Calculated properties

LDA run on ScSbSeTe2 (R3m), two-dimensional structure, N = 2 layers (remark: doubtful) finished: valence band maximum below the vacuum level = 4.32 eV
HSE06@PBE run on rutile hafnium oxide (P42/mnm), (001) slab, slab thickness = 14.6 Å finished: valence band maximum below the vacuum level = 6.82 eV
r2SCAN run on HfZrSe2Te2, sheet finished: valence band maximum below the vacuum level = 5.07 eV
HSE06 run on SiC (C2/m), (100) surface, 14.9 Å film finished: valence band maximum below the vacuum level = 4.57 eV [measured: SiC (phase not stated): ionisation energy = 6.46 eV (p-type; sum of electron affinity and band gap)]
r2SCAN run on GaAlN2, (11-20)-oriented slab, ca. 8 Å thick, outermost gallium exchanged for boron finished: valence band maximum below the vacuum level = 5.50 eV
r2SCAN run on Ba2SnPbO6 (I4/m), (100) slab, slab thickness = 5.9 Å finished: valence band maximum below the vacuum level = 5.44 eV
WC run on rhombohedral lanthanum oxyfluoride, (11-20) slab, slab thickness = 6.0 Å finished: valence band maximum below the vacuum level = 4.36 eV
r2SCAN run on MgZn3O4 (P3m1), (11-20) slab, slab thickness = 8.1 Å finished: valence band maximum below the vacuum level = 6.04 eV
PBEsol run on Tl2TiF6 (P-3m1), (11-20) surface, 5.9 Å film finished: valence band maximum below the vacuum level = 7.53 eV
PBE+D3 run on aluminum arsenide, (110) slab, slab thickness = 14.1 Å finished: valence band maximum below the vacuum level = 5.32 eV [measured: AlAs (F-43m): ionisation energy = 6 eV]
PBE+D3 run on MgH4ZnO4 (P2/m), sheet, 1 layer finished: valence band maximum below the vacuum level = 3.89 eV
HSE06@PBE run on Al3SbAs2 (P3m1), (11-20) surface, 6.3 Å film finished: valence band maximum below the vacuum level = 5.50 eV
PBE run on zincblende copper(I) chloride, (110) slab, slab thickness = 9.4 Å finished: valence band maximum below the vacuum level = 4.63 eV
PBEsol run on BNbO4 (I41/amd), (110) slab, slab thickness = 8.9 Å finished: valence band maximum below the vacuum level = 7.88 eV
HSE06@PBE run on CdZnSeTe (P3m1), (11-20) slab, slab thickness = 6.5 Å finished: valence band maximum below the vacuum level = 6.16 eV
PBE run on PbCdSSe (R3m), (11-20) slab, slab thickness = 8.0 Å finished: valence band maximum below the vacuum level = 4.93 eV